Calculated properties

HISS gives a Si dangling bond (backed by two Si and one Ge, a model of the Pb1 centre) with added Br near the interface of SiO$_2$/Si$_{0.75}$Ge$_{0.25}$(001) interface with the Si$_{0.75}$Ge$_{0.25}$ strained to Si (d$_{int}$ = 1.0 Å (in Si$_{0.75}$Ge$_{0.25}$, from interface #1)) (remark: one site in one model; the site was built around H, so may be tight; a lower structure may be missing; its depth differs with its charge; not checked against measurements) a Br binding energy at fixed charge state q = 0 (free-atom reference, positive = bound) of 2.23 eV, a binding energy with respect to free atomic bromine (positive if favorable) for a Fermi level at the Si$_{0.75}$Ge$_{0.25}$ valence band edge of 2.23 eV, a BE w.r.t. free Br atom (positive = bound, midgap E$_F$ in Si$_{0.75}$Ge$_{0.25}$) of 2.23 eV and an E$_b$ vs. free Br atom (E$_F$ = E$_c$ of Si$_{0.75}$Ge$_{0.25}$, > 0 if bound) of 2.16 eV.